First-principles data

amorphous Ga-Zn mixed oxide with a molar Ga-to-Zn ratio of 1:5, Zn atom (bonded to 4 O and 1 H; to 4 O without the defect; 1.78 Å from the defect) at interstitial H (charge -1; as H on metal; nearest metals Zn at 1.8 Å, Zn at 1.8 Å, Zn at 2.6 Å, Zn at 2.8 Å and Zn at 2.8 Å)
functional: DFT (r2SCAN)
remark: not checked against measurements; a learned potential made the glass; usually not the lowest form at this charge; without the cell's charged background, about 0.2 eV higher per unit of positive charge; with the core hole its sign may differ
ΔE_B(Zn 1s, initial state) with respect to the pristine-film Zn average: -0.08 eV
defect-induced initial-state shift in the Zn 1s binding energy of the same atom: -0.08 eV

amorphous indium gallium zinc oxide with an atomic ratio of In:Ga:Zn = 1:3:6, Zn atom (bonded to 4 O; to 5 O without the defect; 2.61 Å from the defect) at an O vacancy with one H 2.3 Å away (charge -1; as H on metal; the missing O was bonded to 1 Ga and 3 Zn; the metals nearest to the vacant site are Ga at 1.5 Å, Zn at 1.7 Å, Zn at 1.7 Å, Zn at 2.6 Å and In at 3.4 Å)
functional: DFT (r2SCAN)
remark: not checked against measurements; a learned potential made the glass; metals trap two of the electrons, and in HSE06 such forms are almost never as stable as charge +1; without the cell's charged background, about 0.2 eV higher per unit of positive charge; with the core hole its sign may differ
ΔE_B(Zn 1s, initial state) with respect to the pristine-film Zn average: -0.01 eV
defect-induced initial-state shift in the Zn 1s binding energy of the same atom: 0.10 eV

amorphous In-Zn mixed oxide with a molar In-to-Zn ratio of 2:1, Zn atom (bonded to 4 O; 3.80 Å from the defect) at interstitial H (charge -1; as H on metal; nearest metals Zn at 1.6 Å, Zn at 1.7 Å, In at 2.9 Å, In at 3.3 Å and Zn at 3.6 Å)
functional: DFT (r2SCAN)
remark: not checked against measurements; a learned potential made the glass; usually not the lowest form at this charge; includes a lasting rearrangement of the glass; without the cell's charged background, about 0.2 eV higher per unit of positive charge; with the core hole its sign may differ
ΔE_B(Zn 1s, initial state) with respect to the pristine-film Zn average: 0.00 eV
defect-induced initial-state shift in the Zn 1s binding energy of the same atom: -0.09 eV

amorphous Ga-Zn mixed oxide with a molar Ga-to-Zn ratio of 1:1, Zn atom (neighbours O at 1.93, 1.98, 2.23 and 2.36 Å; H at 1.69 Å; nearest metal Zn at 2.74 Å; 1.69 Å from the defect) at interstitial H (charge -1; as H on metal; nearest metals Zn at 1.7 Å, Zn at 1.7 Å, Zn at 2.8 Å, Zn at 3.1 Å and Ga at 3.2 Å)
functional: DFT (r2SCAN)
remark: not checked against measurements; a learned potential made the glass; usually not the lowest form at this charge; without the cell's charged background, about 0.2 eV higher per unit of positive charge; with the core hole its sign may differ
ΔE_B(Zn 1s, initial state) with respect to the pristine-film Zn average: 0.20 eV
defect-induced initial-state shift in the Zn 1s binding energy of the same atom: -0.17 eV

amorphous Ga-Zn mixed oxide with a molar Ga-to-Zn ratio of 1:2, Zn atom (with a share of the trapped electrons; neighbours O at 1.99, 2.01 and 2.11 Å; nearest metal Zn at 2.53 Å; 1.3 Å from the defect) at an O vacancy (charge 0; the missing O was bonded to 1 Ga and 2 Zn; nearest metals Zn at 1.3 Å, Ga at 1.6 Å, Zn at 1.7 Å, Zn at 3.4 Å and Ga at 3.5 Å)
functional: DFT (r2SCAN)
remark: not checked against measurements; a learned potential made the glass; with the core hole its sign may differ
ΔE_B(Zn 1s, initial state) with respect to the pristine-film Zn average: 0.95 eV
defect-induced initial-state shift in the Zn 1s binding energy of the same atom: 1.03 eV

amorphous In-Zn mixed oxide with a molar In-to-Zn ratio of 1:2, Zn atom (bonded to 5 O; 3.75 Å from the defect) at interstitial H (charge -1; as a hydroxyl; nearest metals Zn at 2.2 Å, Zn at 2.5 Å, Zn at 2.6 Å, In at 2.8 Å and In at 2.9 Å)
functional: DFT (r2SCAN)
remark: not checked against measurements; a learned potential made the glass; it may ionize in a larger cell; metals trap two of the electrons, and in HSE06 such forms are almost never as stable as charge +1; without the cell's charged background, about 0.2 eV higher per unit of positive charge; with the core hole its sign may differ
ΔE_B(Zn 1s, initial state) with respect to the pristine-film Zn average: -0.02 eV
defect-induced initial-state shift in the Zn 1s binding energy of the same atom: 0.03 eV

amorphous In-Ga-Zn oxide (In:Ga:Zn = 1:1:2), Zn atom (bonded to 4 O; 3.82 Å from the defect) at an O vacancy with one H 2.4 Å away (charge -1; as H on metal; the missing O was bonded to 1 In, 1 Ga and 2 Zn; the metals nearest to the vacant site are Zn at 1.5 Å, Zn at 1.6 Å, In at 2.0 Å, Ga at 3.0 Å and Ga at 3.6 Å)
functional: DFT (r2SCAN)
remark: not checked against measurements; a learned potential made the glass; it may ionize in a larger cell; metals trap two of the electrons, and in HSE06 such forms are almost never as stable as charge +1; includes a lasting rearrangement of the glass; without the cell's charged background, about 0.2 eV higher per unit of positive charge; with the core hole its sign may differ
ΔE_B(Zn 1s, initial state) with respect to the pristine-film Zn average: 0.10 eV
defect-induced initial-state shift in the Zn 1s binding energy of the same atom: -0.69 eV

amorphous In-Zn mixed oxide with a molar In-to-Zn ratio of 1:3, Zn atom (bonded to 4 O; 3.97 Å from the defect) at interstitial H (charge +1; as a hydroxyl; nearest metals Zn at 2.4 Å, Zn at 2.5 Å, Zn at 2.7 Å, In at 2.8 Å and Zn at 3.0 Å)
functional: DFT (r2SCAN)
remark: not checked against measurements; a learned potential made the glass; without the cell's charged background, about 0.2 eV higher per unit of positive charge; with the core hole its sign may differ
ΔE_B(Zn 1s, initial state) with respect to the pristine-film Zn average: -0.17 eV
defect-induced initial-state shift in the Zn 1s binding energy of the same atom: 0.01 eV

amorphous In-Zn mixed oxide with a molar In-to-Zn ratio of 1:5, Zn atom (bonded to 4 O; 3.96 Å from the defect) at an O vacancy (charge +2; the missing O was bonded to 1 In and 3 Zn; nearest metals Zn at 2.0 Å, Zn at 2.2 Å, Zn at 2.5 Å, In at 2.6 Å and In at 3.3 Å)
functional: DFT (r2SCAN)
remark: not checked against measurements; a learned potential made the glass; without the cell's charged background, about 0.2 eV higher per unit of positive charge; with the core hole its sign may differ
ΔE_B(Zn 1s, initial state) with respect to the pristine-film Zn average: 0.32 eV
defect-induced initial-state shift in the Zn 1s binding energy of the same atom: 0.36 eV

amorphous Ga-Zn mixed oxide with a molar Ga-to-Zn ratio of 2:1, Zn atom (bonded to 4 O; 3.59 Å from the defect) at interstitial H (charge +1; as a hydroxyl; nearest metals Ga at 2.3 Å, Zn at 2.6 Å, Zn at 2.6 Å, Ga at 3.0 Å and Zn at 3.3 Å)
functional: DFT (r2SCAN)
remark: not checked against measurements; a learned potential made the glass; without the cell's charged background, about 0.2 eV higher per unit of positive charge; with the core hole its sign may differ
ΔE_B(Zn 1s, initial state) with respect to the pristine-film Zn average: 0.16 eV
defect-induced initial-state shift in the Zn 1s binding energy of the same atom: -0.02 eV

amorphous indium gallium zinc oxide with an atomic ratio of In:Ga:Zn = 2:1:3, Zn atom (bonded to 4 O; 3.34 Å from the defect) at an O vacancy with one H 3.6 Å away (charge -1; as H on metal; the missing O was bonded to 1 In, 2 Ga and 1 Zn; the metals nearest to the vacant site are Ga at 1.3 Å, In at 1.7 Å, Zn at 2.7 Å, Ga at 3.1 Å and Zn at 3.3 Å)
functional: DFT (r2SCAN)
remark: not checked against measurements; a learned potential made the glass; metals trap two of the electrons, and in HSE06 such forms are almost never as stable as charge +1; without the cell's charged background, about 0.2 eV higher per unit of positive charge; with the core hole its sign may differ
ΔE_B(Zn 1s, initial state) with respect to the pristine-film Zn average: -0.28 eV
defect-induced initial-state shift in the Zn 1s binding energy of the same atom: -0.15 eV